| Compound | Symmetry | observed | Method | Result |
|---|---|---|---|---|
| BaRh6As4 | I4/mmm | - | r2SCAN meta-GGA | density 8.82 g/cm³; energy above competing phases -4 meV/atom; cohesive energy 4.91 eV/atom; states at Fermi level 0.31 per eV per atom |
| EuGdN$_2$ | P4/nmm | - | r2SCAN meta-GGA | density 8.93 g/cm³; energy above competing phases 8 meV/atom; cohesive energy 5.37 eV/atom; states at Fermi level 0.89 per eV per atom |
| LuScO$_3$ | Pnma | - | DFT (PBE) | density 7.30 g/cm³; energy above competing phases 54 meV/atom; cohesive energy 7.01 eV/atom |
| ScPd$_2$Ga | Fm$\bar{3}$m | - | DFT (PBE) | density 8.33 g/cm³; energy above competing phases -43 meV/atom; cohesive energy 4.40 eV/atom; states at Fermi level 0.51 per eV per atom |
| BiSb | Imm2 | BiSb (R-3m): density = 8.392 g/cm³ (284.15 K, specific gravity of Bi-Sb alloy) | r2SCAN+D4 | density 8.27 g/cm³; energy above competing phases 8 meV/atom; states at Fermi level 0.03 per eV per atom |
| Ta3Os | Pm-3n | - | r2SCAN meta-GGA | density 17.94 g/cm³; cohesive energy 8.37 eV/atom; states at Fermi level 0.60 per eV per atom |
| CuAuI$_2$ | P$\bar{4}$2m | - | r2SCAN+rVV10 | density 7.11 g/cm³; energy above competing phases 99 meV/atom; cohesive energy 2.75 eV/atom |
| Ba$_3$Os$_2$O$_9$ | R3m | - | DFT (PBE) | density 7.28 g/cm³; cohesive energy 5.52 eV/atom; states at Fermi level 0.40 per eV per atom |